Compound  Space group  System  Theory  Volume per atom [Å^3/atom]
Ta-W compound Ta5W3  P4/mmm  -1.6% [001] uniaxial strain  r²SCAN  17.1
Ni3Ag2In  C2  at 10 GPa  GGA-PBEsol  13.2